First-principles data

* gaseous AlH(NCO), name: hydrido(isocyanato)aluminium: ωB97M-V//ωB97X-D3(BJ) weight of Al-centered 3p orbitals in the relaxed anion's excess-electron orbital 43 %, weight of Al-centered 3s orbitals in the relaxed anion's excess-electron orbital 35 %, weight of H-centered 1s orbitals in the relaxed anion's excess-electron orbital 13 %, r$_{rms}$ (added-electron orbital, anion at its optimized geometry) 2.0 Å
* gaseous AlH(OH), name: hydrido(hydroxo)aluminium: ωB97M-V//ωB97X-D3(BJ) weight of Al-centered 3p orbitals in the relaxed anion's excess-electron orbital 44 %, weight of Al-centered 3s orbitals in the relaxed anion's excess-electron orbital 35 %, weight of H-centered 1s orbitals in the relaxed anion's excess-electron orbital 15 %, contribution from outside the free atoms' occupied shells to the extra electron's orbital in the optimised anion 4 %, r$_{rms}$ (added-electron orbital, anion at its optimized geometry) 2.0 Å
* gaseous AlCl, name: aluminium monochloride: ωB97M-V//ωB97X-D3(BJ) (remark: more diffuse functions might bind the anion more) weight of Al-centered 3p orbitals in the relaxed anion's excess-electron orbital 93 %, weight of Cl-centered 3p orbitals in the relaxed anion's excess-electron orbital 4 %, r$_{rms}$ (added-electron orbital, anion at its optimized geometry) 2.9 Å
* gaseous Al(iBu)Cl2, name: dichloro(isobutyl)aluminium: ωB97M-V//ωB97X-D3(BJ) weight of Al-centered 3p orbitals in the relaxed anion's excess-electron orbital 43 %, weight of Al-centered 3s orbitals in the relaxed anion's excess-electron orbital 26 %, weight of Cl-centered 3p orbitals in the relaxed anion's excess-electron orbital 12 %, weight of C-centered 2p orbitals in the relaxed anion's excess-electron orbital 6 %, contribution from outside the free atoms' occupied shells to the extra electron's orbital in the optimised anion 8 %, r$_{rms}$ (added-electron orbital, anion at its optimized geometry) 2.1 Å